Computed values

Formula & Space group & Method & Formation energy [eV per atom] \\
\hline
monoclinic Co$_2$MnPt$_8$ & C2/m, no. 12 & r2SCAN meta-GGA & -0.23 \\
rhombohedral Al$_3$La$_2$Mg & R-3m, no. 166 & r2SCAN meta-GGA & -0.45 \\
orthorhombic AuKS$_5$ & Ibam, no. 72 & r2SCAN meta-GGA & -0.41 \\
tetragonal AgCu$_2$La$_2$Pd$_5$ & P4/mbm, no. 127 & r2SCAN meta-GGA & -0.57 \\
orthorhombic Co$_3$Y & Cmcm, no. 63 & r2SCAN meta-GGA & -0.09 \\
Rb2TlSbF6 & R3 & r2SCAN meta-GGA & -2.58 \\
Fr2Cu3NiF10 & P-1 & r2SCAN+U & -2.24 \\
tetragonal perovskite Bi$_2$O$_6$VZn & - & r2SCAN+U & -1.78 \\